Task: estimate the PBEsol result for TaSbSe₅ [P2/m, No. 10].
Answer: calculated band-gap energy 0.00 eV